1. nitrogen substituting for oxygen near the interface of amorphous HfO$_{2}$ on amorphous In$_{3}$GaZn$_{2}$O$_{8}$, 0.5 Å into the amorphous In3GaZn2O8 from interface 1: TASK (remark: one site in one model; a metastable level in HSE06; the glass itself may hold the carrier; includes a wider rearrangement of the stack; the same calculation in HSE06 missed its lab check) thermodynamic transition level ε(+3/+2) relative to the valence band maximum of amorphous In$_{3}$GaZn$_{2}$O$_{8}$ 1.53 eV, thermodynamic transition level ε(+2/+1) relative to the valence band maximum of amorphous In$_{3}$GaZn$_{2}$O$_{8}$ 0.71 eV